## titanium chromium nitride TiCrN (space group #129), neutral titanium-on-chromium antisite defect, 24-atom supercell
DFT-r2SCAN results
maximum host-atom displacement: 0.070 Å